## ZnTe, antimony on the tellurium site, each chemical potential set to the energy per atom of the pure element
hybrid DFT (HSE06) results
remark: not converged with the cell's size; not checked against measurements
E_form at the VBM (q = 0): 1.90 eV

## zinc-blende SiC, silver on the silicon site, under the most favourable growth conditions for the dopant, Δμ_Ag = 0 eV and Δμ_Si = -0.59 eV relative to the elemental phases
r²SCAN with HSE06 band edges results
remark: a lower state may be missing; not converged with the cell's size; not checked against measurements
E_form at the VBM (q = +1): 5.76 eV

## GaSb, nitrogen interstitial defect, under the most favourable growth conditions for the dopant, Δμ_N = -1.03 eV relative to the elemental phase
r²SCAN+rVV10 with HSE06 band edges + a polaron self-interaction correction results
remark: an unsure finite-size correction; a lower state may be missing; not checked against measurements
E_form at the VBM (q = 0): 3.65 eV

## Ge, potassium interstitial defect, under the most favourable growth conditions for the dopant, Δμ_K = -0.58 eV relative to the elemental phase
r²SCAN with HSE06 band edges results
remark: an unsure finite-size correction; a lower state may be missing; not checked against measurements
E_form at the VBM (q = +1): 3.25 eV
ΔHf (EF = E_VBM + Eg/2): 3.63 eV

## MgO, carbon on the oxygen site, each chemical potential set to the energy per atom of the pure element
hybrid DFT (HSE06) results
remark: an unsure finite-size correction; not checked against measurements
E_form at the VBM (q = +6): 1.90 eV

## diamond (C), substitutional potassium atom, under the most favourable growth conditions for the dopant, Δμ_K = -0.47 eV and Δμ_C = 0.12 eV relative to the elemental phases
r²SCAN with HSE06 band edges results
remark: not converged with the cell's size; not checked against measurements
E_form at the VBM (q = +1): 17.82 eV
E_form at the VBM (q = 0): 20.09 eV
E_form at the VBM (q = -1): 23.34 eV
E_form at the VBM (q = -2): 27.72 eV
ΔHf (EF = E_VBM + Eg/2): 20.09 eV

## cubic SrTiO3, copper on the titanium site, under the most favourable growth conditions for the dopant, Δμ_Cu = -0.47 eV and Δμ_Ti = -8.87 eV relative to the elemental phases
r²SCAN with HSE06 band edges results
remark: not checked against measurements
E_form at the VBM (q = -1): 2.28 eV
E_form at the VBM (q = -2): 4.09 eV
E_form at the VBM (q = -3): 7.11 eV
ΔHf (EF = E_VBM + Eg/2): 0.62 eV

## alpha-TeO2, magnesium on the tellurium site, under the most favourable growth conditions for the dopant, Δμ_Mg = -5.47 eV and Δμ_Te = -0.97 eV relative to the elemental phases
r²SCAN with HSE06 band edges results
remark: not checked against measurements
E_form at the VBM (q = 0): 3.29 eV
E_form at the VBM (q = -2): 5.53 eV
ΔHf (EF = E_VBM + Eg/2): 1.37 eV

## 2H-WSe2 (No. 194), lead on the tungsten site, under the most favourable growth conditions for the dopant, Δμ_Pb = -1.33 eV and Δμ_W = -1.83 eV relative to the elemental phases
r²SCAN+rVV10 with HSE06 band edges results
remark: not checked against measurements
E_form at the VBM (q = +1): 4.64 eV
E_form at the VBM (q = 0): 4.72 eV
E_form at the VBM (q = -1): 5.33 eV
E_form at the VBM (q = -2): 6.39 eV
E_form at the VBM (q = -3): 8.23 eV
ΔHf (EF = E_VBM + Eg/2): 4.58 eV

## zinc-blende AlP (No. 216), chromium on the aluminum site, under the most favourable growth conditions for the dopant, Δμ_Cr = -0.21 eV and Δμ_Al = -0.64 eV relative to the elemental phases
r²SCAN with HSE06 band edges results
remark: not checked against measurements
E_form at the VBM (q = +1): 0.68 eV
E_form at the VBM (q = 0): 1.53 eV
E_form at the VBM (q = -1): 3.19 eV
E_form at the VBM (q = -2): 5.79 eV
ΔHf (EF = E_VBM + Eg/2): 1.53 eV

## hexagonal La2O3, carbon interstitial defect, each chemical potential set to the energy per atom of the pure element
hybrid DFT (HSE06) results
remark: a lower state may be missing; not checked against measurements
E_form at the VBM (q = -2): 11.97 eV

## GaAs, lithium on the gallium site, under the most favourable growth conditions for the dopant, Δμ_Li = -1.15 eV and Δμ_Ga = -0.89 eV relative to the elemental phases
r²SCAN with HSE06 band edges results
remark: not checked against measurements
E_form at the VBM (q = -2): 2.37 eV
ΔHf (EF = E_VBM + Eg/2): 1.01 eV

## CdTe, tin on the tellurium site, under the most favourable growth conditions for the dopant, Δμ_Sn = 0 eV and Δμ_Te = -1.03 eV relative to the elemental phases
r²SCAN+rVV10 with HSE06 band edges results
remark: an unsure finite-size correction; not checked against measurements
E_form at the VBM (q = +4): 1.05 eV

## cubic BN (No. 216), tantalum interstitial defect, under the most favourable growth conditions for the dopant, Δμ_Ta = -0.92 eV relative to the elemental phase
r²SCAN with HSE06 band edges results
remark: a lower state may be missing; an unsure finite-size correction; not checked against measurements
E_form at the VBM (q = +3): 13.52 eV
E_form at the VBM (q = +2): 15.40 eV

## cubic In4AsP3 (No. 215), hydrogen interstitial defect, ordered alloy, under the most favorable growth conditions for the defect, Δμ_H = -0.71 eV relative to the elemental phase
r²SCAN+rVV10 with HSE06 band edges results
remark: a lower state may be missing; not checked against measurements
E_form at the VBM (q = +1): 0.91 eV
E_form at the VBM (q = -1): 2.98 eV
ΔHf (EF = E_VBM + Eg/2): 1.48 eV

## alpha-SnO (No. 129), boron interstitial defect, under the most favourable growth conditions for the dopant, Δμ_B = -2.13 eV relative to the elemental phase
r²SCAN+rVV10 with HSE06 band edges + a hydrogenic model with r²SCAN's band mass results
remark: an unsure finite-size correction; a lower state may be missing; not checked against measurements
E_form at the VBM (q = 0): 3.72 eV

## 3R-MoS2 (No. 160), sodium on the molybdenum site, under the most favourable growth conditions for the dopant, Δμ_Na = -1.89 eV and Δμ_Mo = -2.72 eV relative to the elemental phases
r²SCAN+rVV10 with HSE06 band edges results
remark: an unsure finite-size correction; not checked against measurements
E_form at the VBM (q = -3): 7.25 eV

## monoclinic HfO2 (No. 14), erbium on the hafnium site, under the most favourable growth conditions for the dopant, Δμ_Er = -8.1 eV and Δμ_Hf = -9.21 eV relative to the elemental phases
r²SCAN with HSE06 band edges results
remark: the guest's 4f shell is frozen; not checked against measurements
E_form at the VBM (q = +1): 1.39 eV
E_form at the VBM (q = -1): 2.64 eV
ΔHf (EF = E_VBM + Eg/2): -0.20 eV

## α-quartz SiO2 (P3221), Fe on Si's site, in the growth that favours it most, with chemical potentials relative to the elements of -2.59 eV for Fe and -6.86 eV for Si
r²SCAN with HSE06 band edges results
remark: an unsure finite-size correction; not checked against measurements
E_form at the VBM (q = -2): 12.40 eV

## α-AlF3 (No. 167), boron interstitial defect, under the most favourable growth conditions for the dopant, Δμ_B = 0 eV relative to the elemental phase
r²SCAN with HSE06 band edges results
remark: a lower state may be missing; an unsure finite-size correction; not checked against measurements
E_form at the VBM (q = +3): -10.79 eV
E_form at the VBM (q = +2): -5.38 eV
E_form at the VBM (q = -3): 35.18 eV

## CuAu-I GaAlAs2, iron on the gallium site, ordered alloy, under the most favorable growth conditions for the defect, Δμ_Fe = 0 eV and Δμ_Ga = -0.69 eV relative to the elemental phases
r²SCAN with HSE06 band edges results
remark: not checked against measurements
E_form at the VBM (q = 0): 0.94 eV
E_form at the VBM (q = -1): 1.85 eV
E_form at the VBM (q = -2): 3.86 eV
ΔHf (EF = E_VBM + Eg/2): 0.93 eV

## YAG (Y3Al5O12), tantalum on the yttrium site, under the most favourable growth conditions for the dopant, Δμ_Ta = 0 eV and Δμ_Y = -3.3 eV relative to the elemental phases
r²SCAN with HSE06 band edges results
remark: the defect may not keep this charge in a larger cell; not checked against measurements
E_form at the VBM (q = -2): 15.42 eV

## ZnInGaO4 (R3m), Na on In's site, in the growth that favours it most, with chemical potentials relative to the elements of -2.34 eV for Na and -2.98 eV for In
r²SCAN with HSE06 band edges + a polaron self-interaction correction results
remark: not checked against measurements
E_form at the VBM (q = -1): 5.01 eV

## B-Nb2O5 (C2/c), In on Nb's site, in the growth that favours it most, with chemical potentials relative to the elements of -3.31 eV for In and -7.36 eV for Nb
r²SCAN with HSE06 band edges + a polaron self-interaction correction results
remark: not checked against measurements
E_form at the VBM (q = -1): 5.07 eV

## rhombohedral YOF (No. 166), carbon on the fluorine site, each chemical potential set to the energy per atom of the pure element
hybrid DFT (HSE06) results
remark: not checked against measurements
E_form at the VBM (q = -3): 24.24 eV

## alpha-GeTe (R3m), Sb on Ge's site, in the growth that favours it most, with chemical potentials relative to the elements of -0.28 eV for Sb and 0 eV for Ge
r²SCAN+rVV10 with HSE06 band edges results
remark: not checked against measurements
E_form at the VBM (q = +1): 0.29 eV
ΔHf (EF = E_VBM + Eg/2): 0.65 eV

## zinc-blende InP (F-43m), Zr on In's site, in the growth that favours it most, with chemical potentials relative to the elements of -2.97 eV for Zr and -0.51 eV for In
r²SCAN+rVV10 with HSE06 band edges results
remark: not checked against measurements
E_form at the VBM (q = +1): 1.08 eV
E_form at the VBM (q = -1): 4.40 eV
ΔHf (EF = E_VBM + Eg/2): 1.79 eV

## rutile GeO2 (P42/mnm), C on O's site, in the growth that favours it most, with chemical potentials relative to the elements of 0 eV for C and -2.73 eV for O
r²SCAN with HSE06 band edges results
remark: not checked against measurements
E_form at the VBM (q = 0): 4.81 eV
E_form at the VBM (q = -1): 6.97 eV
ΔHf (EF = E_VBM + Eg/2): 4.81 eV

## sinoite (Si2ON2), carbon on the nitrogen site, under the most favourable growth conditions for the dopant, Δμ_C = 0 eV and Δμ_N = -1.86 eV relative to the elemental phases
r²SCAN with HSE06 band edges results
remark: not checked against measurements
E_form at the VBM (q = +1): 1.59 eV
E_form at the VBM (q = 0): 1.94 eV
E_form at the VBM (q = -1): 4.74 eV
ΔHf (EF = E_VBM + Eg/2): 1.43 eV

## cristobalite-like GeSe2 (I-42d), C on Ge's site, in the growth that favours it most, with chemical potentials relative to the elements of 0 eV for C and -0.9 eV for Ge
r²SCAN+rVV10 with HSE06 band edges results
remark: not checked against measurements
E_form at the VBM (q = +2): 3.16 eV
E_form at the VBM (q = 0): 2.47 eV
E_form at the VBM (q = -1): 4.75 eV
E_form at the VBM (q = -2): 6.52 eV
ΔHf (EF = E_VBM + Eg/2): 2.47 eV

## tetragonal GeSi3 (No. 115), palladium on the germanium site, ordered alloy, under the most favorable growth conditions for the defect, Δμ_Pd = -1.02 eV and Δμ_Ge = 0 eV relative to the elemental phases
r²SCAN with HSE06 band edges results
remark: not checked against measurements
E_form at the VBM (q = +2): 1.81 eV
E_form at the VBM (q = +1): 1.77 eV
E_form at the VBM (q = 0): 2.02 eV
E_form at the VBM (q = -1): 2.89 eV
ΔHf (EF = E_VBM + Eg/2): 2.02 eV

## sellaite (MgF2), zirconium on the magnesium site, under the most favourable growth conditions for the dopant, Δμ_Zr = 0 eV and Δμ_Mg = -1.38 eV relative to the elemental phases
r²SCAN with HSE06 band edges results
remark: not checked against measurements
E_form at the VBM (q = +1): -5.25 eV
E_form at the VBM (q = 0): 2.54 eV
E_form at the VBM (q = -1): 12.14 eV
E_form at the VBM (q = -2): 21.78 eV